Simulation summary

amorphous SiO$_{2}$ with 4.1 OH/nm², band of the O-H stretch of hydrogen-bonded OH bonded to Mo and Si (one mode per cell) at the reacting site before the step O-H* + O-MoOCl3* → (O)2MoOCl2* + HCl (earlier: MoOCl4 binds at O-H and loses Cl as HCl), computational cell 1.5 nm² in area
functional: rev-vdW-DF2
remark: not checked against measurements; one small patch, and a learned potential made the glass
absolute IR intensity A per cell (E-field perpendicular to the surface): 110 km/mol